Simulation summary

| crystal | system | functional | remark | final-state (screening) contribution to the Al 2p3/2 binding energy shift from the substrate line [eV] |
|---|---|---|---|---|
| partially F-terminated AlN(0001) (three F to every four top Al atoms) | surface Al atom (bonded to 3 N, and to C of the adsorbate; 1.8 Å below the adsorbate-free surface's top heavy atom) beside intact adsorbed CO, surface coverage 1.00 nm⁻² | r²SCAN ΔSCF on r²SCAN+rVV10 geometries | its lab check passed, but had no case like this; the slab has an unscreened polarization field; a bond of the surface opens | 0.22 |